## single Co adatom on Cu(100) with 0.25 ML Al substituted into the top layer
r2SCAN+rVV10 results
remark: the added element's arrangement is assumed
nearest-neighbor Cu distance at the saddle point of the minimum-barrier hop: 2.29 angstrom
hTS of the easiest hop (zero at the clean surface's outermost atom): 1.81 angstrom
Bader charge at the saddle point of the lowest-barrier hop: -0.21 e
absolute value of the Hirshfeld-projected spin moment on the adatom, easiest-hop TS: 2.11 Bohr magnetons